DFT results

When RbKTeF6 in P3, no. 143 is calculated with r2SCAN, the lattice constant a is 6.436 Å and the lattice constant c is 4.177 Å.

When Pt3Ag in R-3m, no. 166 is calculated with r2SCAN, the lattice constant a is 5.612 Å, the lattice constant c is 6.887 Å, the density is 18.38 g/cm³, the mean distance to the nearest neighbour is 2.806 Å and the mean distance from Ag to its 12 nearest neighbours is 2.808 Å.

When a zinc dopant on a thallium site (Zn_Tl) (site 1 of 2) in RbTlBr3 in R-3, no. 148 (substitution level 1/6) is calculated with r2SCAN, the lattice constant a is 8.119 Å, the lattice constant c is 19.23 Å, the mean distance from the doped site to its 6 nearest neighbours is 2.635 Å and the change in volume per atom is -5.048 %.

We ran r2SCAN on a tin dopant on an arsenic site (Sn_As) (site 4 of 4) in In2Ga3AlAs6 in Pmm2, no. 25 (substitution level 1/12) and found that its lattice constant a is 4.078 Å, its lattice constant b is 12.48 Å, its lattice constant c is 5.909 Å, its mean distance from the doped site to its 4 nearest neighbours is 2.676 Å and its change in volume per atom is 1.951 %.

When an arsenic dopant on a phosphorus site (As_P) (9-fold site) in CrNiP in P-62m, no. 189 (substitution level 1/9) is calculated with r2SCAN, the lattice constant a is 5.980 Å, the lattice constant c is 3.525 Å, the mean distance from the doped site to its 9 nearest neighbours is 2.415 Å and the change in volume per atom is 1.556 %.

When V substituting for Ti in Ti2NbMn3 in P4/mmm (1 in 8) is calculated with r2SCAN (remark: doubtful), the lattice constant a is 3.025 Å, the lattice constant c is 9.079 Å, the mean distance from the doped site to its 14 nearest neighbours is 2.774 Å and the change in volume per atom is -0.926 %.

When a chlorine dopant on a sulfur site (Cl_S) (site 2 of 6) in NbW3S6Te2 in P3m1, no. 156 (substitution level 1/18) is calculated with r²SCAN+D3(BJ), the lattice constant a is 3.291 Å, the lattice constant c is 25.21 Å, the mean distance from the doped site to its 3 nearest neighbours is 2.511 Å and the change in volume per atom is -0.889 %.

When an arsenic dopant on a sulfur site (As_S) (site 1 of 4) in Li2CoGeS4 in Pc, no. 7 (substitution level 1/16) is calculated with HSE06, the lattice constant a is 6.306 Å, the lattice constant b is 6.543 Å, the lattice constant c is 10.09 Å, the mean distance from the doped site to its 4 nearest neighbours is 2.515 Å and the change in volume per atom is 1.342 %.

We ran r2SCAN on Sb substituting for Co in Sr2CoTeO6 in P21/c (1 in 4) and found that its lattice constant a is 5.704 Å, its lattice constant b is 5.698 Å, its lattice constant c is 9.885 Å, its mean distance from the doped site to its 6 nearest neighbours is 2.169 Å and its change in volume per atom is 4.370 %.

We ran PBEsol on Mg substituting for Mn in VMnFeGa in F-43m (1 in 8) and found that its lattice constant a is 5.716 Å, its mean distance from the doped site to its 8 nearest neighbours is 2.552 Å and its change in volume per atom is 1.636 %.

We ran r2SCAN on a silicon dopant on a germanium site (Si_Ge) in Sr3GeO5 in I4/mcm, no. 140 (substitution level 1/4) and found that its lattice constant a is 6.879 Å, its lattice constant c is 11.13 Å, its mean distance from the doped site to its 4 nearest neighbours is 1.637 Å and its change in volume per atom is -0.999 %.

We ran HSE06+D3 on WMoSTe3 in Pm, no. 6 and found that its lattice constant a is 5.877 Å, its lattice constant b is 3.398 Å, its lattice constant c is 7.306 Å, its density is 8.184 g/cm³, its mean distance to the nearest neighbour is 2.546 Å and its mean distance from Te to its 3 nearest neighbours is 2.696 Å.